DFT results

Formula	Symmetry	Case	Functional	Remark	Result
ZrO2	P42/nmc	interstitial Cr	r2SCAN with HSE06 band edges	a lower state may be missing; less sure for a partly filled d or f shell; an unsure finite-size correction; the host's gap may be too narrow	transition level above valence band (+5/+4) 1.41 eV; transition level below conduction band (+5/+4) 4.29 eV; transition level above valence band (+4/+3) 1.74 eV; transition level below conduction band (+4/+3) 3.97 eV
amorphous indium zinc oxide (2:1 In:Zn) with one O replaced by N	-	O site originally coordinated by three In at 2.04, 2.05 and 2.11 Å, Fermi level at the CBM, relative to ½N₂ and ½O₂	HSE06 (relaxed in HSE06)	a learned potential made the glass; not checked against measurements, and a related check on crystals missed; one site in one model	formation energy (charge 0) 4.75 eV; formation energy (charge -1) 4.25 eV
In-Ga-Zn oxide (amorphous, 1:3:6 metal atomic ratio)	-	Ga atom (bonded to 4 O; 3.80 Å from the defect) at an O vacancy (charge +2; the missing O was bonded to 1 Ga and 3 Zn; nearest metals Zn at 2.0 Å, Zn at 2.5 Å, Zn at 2.7 Å, Ga at 2.8 Å and Ga at 3.1 Å)	LAK on r2SCAN geometries	such values missed their lab check; a learned potential made the glass; includes a lasting rearrangement of the glass	quadrupole coupling C_Q of ⁷¹Ga -15.0 MHz
GaAs (gallium(III) arsenide)	F4̄3m, No. 216	ordered substitutional alloy with P occupying 1/8 of the As sites, F4̄3m Ga₈As₇P simulation cell, zero net charge	r2SCAN meta-GGA	-	mean lattice constant a (of the host's cell) 5.642 Å; volume change per P atom (from the pure host) -5.4 Å³
O/TiN(111) (1 ML in bulk-continuation N sites, 1/3 of the O present as OH)	-	surface O atom (bonded to H and 3 Ti; level with the surface's top heavy atom; one of 4 alike)	r2SCAN on r2SCAN+rVV10 geometries	an idealized termination	Bader charge of O (ground state) -1.36 e; Bader charge of O (with the core hole, counting its charge) -0.88 e
alpha-quartz silicon dioxide	P3₂21, No. 154	substitutional Al on the Si site adjacent to an O vacancy, charge +1, atom: O with 3 Si at 1.77 to 1.82 Å, 1.8 Å from the defect	r2SCAN ΔSCF	such values missed their lab check	final-state (screening) part of the O 1s shift (relative to the perfect crystal) -0.40 eV
α-gallium(III) nitride	-	substitutional Na on the Ga site, spin magnetic moments of 2 and 1 μB in charge states 0 and -1, respectively	r2SCAN + one-dimensional multiphonon theory with HSE06 coupling	from an extrapolated curve; other routes probably dominate; depends on where the coupling is taken; such values missed their lab check badly, and real capture can be far faster	direct multiphonon capture cross-section at 300 K (hole capture at charge -1) 7.8e-15 cm²
octafluorocyclobutane adsorbed on bare Si0.5Ge0.5(100), with buckled dimers (p(2×2))	-	not dissociated, surface concentration 0.82E14 cm-2	r2SCAN+rVV10	one random arrangement of the alloy	net Bader charge on the adsorbate -0.08 e; vacuum level shift on adsorption -0.10 eV
isolated neutral F–La atom pair	-	lowest-energy state found, classical scattering from the repulsive branch, as a function of c.m. collision energy	scalar-relativistic MP2	not checked against measurements; the basis may hold a barely bound electron too tightly	momentum-transfer cross section (at 3000 eV) 0.465 Å²
amorphous In-Ga-Zn oxide (In:Ga:Zn = 4:2:3)	-	O atom (bonded to 1 In and 2 Ga; 2.80 Å from the defect) at interstitial H (charge -1; as H on metal; nearest metals In at 1.8 Å, Ga at 2.3 Å, Ga at 2.7 Å, Zn at 2.8 Å and Zn at 3.0 Å)	r2SCAN meta-GGA	such values missed their lab check; a learned potential made the glass; usually not the lowest form at this charge	quadrupole coupling C_Q of ¹⁷O 4.73 MHz; field-gradient asymmetry η 0.25
single Ru adatom at a close-packed step of Mo(110)	-	-	RPBE	-	energy at the step's foot relative to the terrace -0.161 eV
amorphous phase of InGaZnO₄ (270 K/ps quench)	-	Ga atom (bonded to 4 O; 3.61 Å from the defect) at interstitial H (charge -1; as H on metal; nearest metals Ga at 1.7 Å, In at 2.3 Å, Ga at 2.5 Å, Ga at 2.6 Å and Zn at 3.1 Å)	r2SCAN meta-GGA	such values missed their lab check; a learned potential made the glass; usually not the lowest form at this charge	quadrupole coupling C_Q of ⁷¹Ga 10.4 MHz; field-gradient asymmetry η 0.39
diamond cubic elemental silicon	-	substitutional Sb dopant adjacent to the N interstitial, charge 0, Cs symmetry, local vibrational mode: the 3rd highest of 3, mostly of atoms other than the defect's N	PBEsol at r2SCAN's lattice	-	harmonic wavenumber (64-site cell, one k-point) 558 cm-1
gas-phase reaction PH2Et → PH3 + C2H4	-	-	transition-state theory on CCSD(T)//PBE0-D3(BJ)	not checked against measurements	log10 of the high-pressure rate constant in s⁻¹ (200 °C) -18.9; log10 of the high-pressure rate constant in s⁻¹ (300 °C) -13.2; log10 of the high-pressure rate constant in s⁻¹ (400 °C) -9.2
Zn-Hf co-doped wurtzite AlN with 16.7% Zn and 16.7% Hf on the cation sites	-	(0001) film, +2% biaxial strain, one Al₃₂Zn₈Hf₈N₄₈ SQS	DFT-LDA	the same calculation in HSE06 missed its lab check	calculated band gap (counting any defect levels) 2.0 eV
ScF₃ (100) facet at its site of sixfold coordination	-	reaction Sc(acac)2* + F* → Sc vacancy + ScF(acac)2(g) at a top Sc atom (originally bonded to 6 F), surface area of 1.62 nm² per cell	HSE06-D3(BJ)//r2SCAN+rVV10	not checked against measurements; a state may be metastable; crowded by its periodic images; includes a rearrangement of the surface; the vacancy's form may be peculiar to r2SCAN+rVV10	desorption energy of the etch product 4.63 eV
P21/c ZrO₂ with 3.12% of the cations replaced by Ba, charge-balanced by O vacancies at 1.56% site concentration	-	epitaxially strained to the (001) plane of the polar phase at -1% biaxial strain, in its own lowest-energy orientation, single Zr₃₁BaO₆₃ SQS	r2SCAN+rVV10	-	density 5.958 g/cm³; effective polar phonon frequency 351 cm-1
the gas-phase dissociative electron attachment e⁻ + PFBr → PBr⁻ + F	-	-	B2GP-PLYP-D3(BJ)//ωB97X-D3(BJ)	not checked against measurements	thermochemical threshold energy at 0 K 3.52 eV
gaseous BeF	-	name: beryllium monofluoride	PBE0-D3(BJ)//ωB97X-D3(BJ)	not checked against measurements	vertical ionization energy 9.26 eV; adiabatic ionization energy 9.20 eV; vertical electron affinity 0.94 eV; adiabatic electron affinity 0.97 eV; anion vertical detachment energy 1.00 eV
gas-phase dissociation Mo(iPr)Cl5 → MoCl5 + iPr	-	-	r2SCAN-D4//ωB97X-D3(BJ)	not checked against measurements	bond dissociation energy at 0 K 0.45 eV
ferroelectric LiNbO3	R3c	interstitial Ru	HSE06 hybrid DFT	a lower state may be missing; less sure for a partly filled d or f shell; the host's gap is unsure; the guest may have taken a host atom's site; this method missed its lab check	transition level above valence band (+5/+4) 1.92 eV; transition level below conduction band (+5/+4) 3.31 eV; transition level above valence band (+4/+3) 2.67 eV; transition level below conduction band (+4/+3) 2.56 eV; transition level above valence band (+3/+2) 2.96 eV; transition level below conduction band (+3/+2) 2.27 eV
amorphous In-Ga-O with In:Ga = 3:1	-	In atom (bonded to 5 O at 2.07 to 2.29 Å) (the higher in coupling of 2 such), no defects, quench #2	r2SCAN meta-GGA	such values missed their lab check, which had only other elements; a learned potential made the glass	quadrupole coupling C_Q of ¹¹⁵In 227 MHz; field-gradient asymmetry η 0.66
amorphous HfO₂ with 6.7×10¹⁴ OH/cm²	-	reaction [CH3S]* + Hf(NMe2)4 → NMe2* + [CH3S]Hf(NMe2)3 (Hf(NMe2)4 = tetrakis(dimethylamido)hafnium) at a full inhibitor layer of methanethiol (bound by MeSH + OH* → CH3S* + H2O; 3.3 per nm²), less one molecule per cell,, A = 1.19 nm² per cell	rev-vdW-DF2//r2SCAN+rVV10	not checked against measurements; from a constrained structure, not a true saddle; one patch of a glass that a learned potential made; the products lie above the transition state	transition-state energy (relative to the separated reactants) -0.48 eV
ferroelectric Pca2_1 Hf₀.₅Zr₀.₅O₂(001) film sandwiched between W(110) electrodes under short-circuit conditions	-	single-domain ordered alloy film of 8 cation planes, atomically sharp contacts to bcc tungsten strained to match it, P with respect to cubic fluorite, 1/2 additional fluorine per outermost cation at the upper contact, polarized toward that contact	RPBE on r2SCAN+rVV10 geometries	not checked against measurements	shift of the top interface's electron barrier from the stoichiometric interface's 0.06 eV